First-principles data

Task: estimate the ωB97X-D3(BJ) result for the gas-phase reaction Ru(cyclo[CHCHCHCHN])(EtCp) + Si(CH3)(OSiH3)3 → Ru(cyclo[CHCHCHCHN])(CH3) + Si(OSiH3)3(cyclo[C(CH2CH3)CHCHCHCH]) (second reactant: a molecular model of a methyl; surface modeled: a low-k organosilicate).
Answer: Ru-C distance (new bond in the first product) 2.03 Å, Ru-C Mayer bond order (new bond in the first product) 0.99, Hirshfeld charge on the Ru in the first product 0.39 e, Si-C distance (new bond in the second product) 1.88 Å, Si-C Mayer bond order (new bond in the second product) 0.92 and Hirshfeld charge on the Si at the reaction site in the second product 0.55 e